DFT results

C20H14MnO10 (P-1)
functional: r2SCAN+rVV10
other spins edge below the valence band top: 2.02 eV
other spins edge above the conduction band bottom: 0.03 eV